1. rhombohedral InAlPAs [R3m, #160]: r2SCAN (remark: doubtful) average electron effective mass 0.33 m_e
2. AgBiNF [P3m1]: optB88-vdW average electron effective mass 0.75 m_e
3. cubic zinc indate (ZnIn2O4) [Fd-3m, #227], in the unit cell of ZnGa2O4: PBE average electron effective mass 0.24 m_e
4. rhombohedral gallium phosphide (GaP) [R-3m, #166], -2.4% biaxial strain parallel to (10-10): PBE (remark: doubtful) average electron effective mass 0.26 m_e; vs measured: unstrained GaP (F-43m): electron mass 0.35 m_e (298 K)
5. tetragonal ordered AlP0.75As0.25 [I-42m, #121]: LDA average electron effective mass 0.30 m_e
6. Al2PAs [R3m]: r²SCAN+D3(BJ) average electron effective mass 0.32 m_e
7. Hf2Si3C5 [P3m1]: PBEsol average electron effective mass 0.74 m_e
8. rhombohedral Na2Li2OS [R3m, #160]: PBEsol average electron effective mass 0.38 m_e
9. rhombohedral lithium tantalate (LiTaO3) [R-3c, #167]: PBEsol (remark: doubtful) average electron effective mass 0.61 m_e
10. tetragonal Lu2Si3N4O3 [P-421m, #113]: PBE average electron effective mass 0.47 m_e
11. tetragonal ZrOS [P4/nmm]: r2SCAN average electron effective mass 0.43 m_e
12. rhombohedral Na2ZrMoO6 [R3, #146]: PBEsol (remark: doubtful) average electron effective mass 0.81 m_e
13. AlGe2TaO6 [Fm-3m], at 7.5 GPa: PBE average electron effective mass 0.27 m_e
14. SiO2 [Imma], -0.8% biaxial strain in the (100) plane: revPBE+D3(BJ) average electron effective mass 0.62 m_e; vs measured: SiO2 (amorphous): electron mass 0.5 m_e (film, tunnelling effective mass, thermally grown thin oxide, Fowler-Nordheim tunnelling)
15. β-Si3N4 [P63/m], at 3 GPa: PBEsol average electron effective mass 0.49 m_e; vs measured: Si3N4 (amorphous): electron mass 0.5 m_e (film, approximate value)
16. In2ClI [Amm2], +3.6% biaxial strain in the (001) plane, other dimensions held: LDA average electron effective mass 0.28 m_e
17. cubic yttrium oxide, -2% biaxial strain parallel to (001): PBEsol average electron effective mass 0.53 m_e
18. monoclinic Al6Sb5As [Pm, #6], under uniaxial strain of +1.5% in the [100] direction: LDA average electron effective mass 0.12 m_e
19. Sr3SO6, free-standing 2D crystal: GLLB-SC average electron effective mass 0.63 m_e
20. trigonal Na2PtC2 [P-3m1, #164]: r2SCAN average electron effective mass 0.16 m_e
21. spinel Y2CdS4 [Fd-3m, #227], +3% biaxial strain parallel to (001): GLLB-SC average electron effective mass 0.27 m_e
22. rhombohedral LiCuFBr [R3m, #160]: PBE average electron effective mass 0.36 m_e
23. cubic perovskite calcium hafnate [Pm-3m, #221]: LDA average electron effective mass 0.48 m_e
24. rhombohedral ordered Al0.5In1.5O3 [R32, #155], R3 atomic arrangement with 38% mixed pairs: r2SCAN average electron effective mass 0.24 m_e